Simulation summary

1. RuCrNb2 (No. 123), (110) facet, 4.4 Å slab: WC near-Fermi-level density of states (DOS, window half-width ≈ 0.2 eV) 1.145 states/eV per atom, spin polarization ratio near the Fermi energy -17.86 %, maximum atom-resolved spin moment 1.956 Bohr magnetons
2. Mo3TiSe3Te5 (No. 1), Sb dopant on a Se site (Sb_Se) (next to 1 Mo and 2 Ti), sublattice concentration 1/6: DFT (LDA) near-Fermi-level density of states (DOS, window half-width ≈ 0.4 eV) 0.539 states/eV per atom
3. VSr3N3 (No. 63), neutral native N interstitial (N_i), pure-element reservoirs, 28-atom supercell: SevenNet-0 (machine-learned potential) ΔEf -1.41 eV
4. LaAuSi (P-6m2): PET-OMat-S (machine-learned potential) (remark: without LO-TO splitting) maximum zone-center phonon frequency (no LO-TO splitting) 275 cm⁻¹
5. InZnNiPd (No. 216): vdW-DF-cx (remark: doubtful: it includes the strain energy of another functional's geometry) ΔHf -0.31 eV per atom
6. KNOF2 (Pnma), (100) surface, 6.9 Å film: DFT (PBEsol) E_surf 0.16 J/m2
7. Ba4SbBr5 (C2/m), (110) surface, 14.2 Å film: DFT (PBEsol) E_surf 0.33 J/m2
8. Al4Cu2NiRu (No. 38), Zn dopant on an Al site (Zn_Al) (site 1 of 2), sublattice concentration 1/16: DFT (r2SCAN) near-Fermi-level density of states (DOS, window half-width ≈ 0.4 eV) 0.292 states/eV per atom
9. Ni5Ir (No. 189), (10-10) facet, 11.3 Å slab: DFT (LDA) theoretical VBM–CBM gap 0.00 eV
10. β-MoB2 (R-3m), Br substituting for B (site 1 of 2), 1 in 16: DFT (r2SCAN) near-Fermi-level density of states (DOS, window half-width ≈ 0.4 eV) 0.267 states/eV per atom
11. CuAg2SiS4 (No. 82), In dopant on a Si site (In_Si), sublattice concentration 1/4: DFT (r2SCAN) near-Fermi-level density of states (DOS, window half-width ≈ 0.4 eV) 0.594 states/eV per atom
12. AuAgCs8Br6 (No. 71): MS-B86bl (remark: doubtful) electron effective mass 0.67 mₑ
13. Ga8PAs4Sb3 (No. 8), neutral Sb on the Ga site (Sb_Ga) (site 5 of 8), 32 atoms per supercell: DFT (PBEsol) (remark: doubtful) net magnetic moment of the simulation cell (spin only) 0.203 Bohr magnetons, maximum atom-resolved spin moment 0.042 Bohr magnetons
14. MnMg4STe4 (No. 82), (100) facet, 14.7 Å slab: HISS theoretical VBM–CBM gap 2.00 eV
15. Au4PbTi11 (No. 71), near configuration: DFT (r2SCAN) d_min(Pb–Pb) 2.871 Å
16. BSe (Fmm2), sheet, 2 layers: HSE06+D3 (remark: doubtful: the cell may not be fully relaxed) theoretical VBM–CBM gap 3.19 eV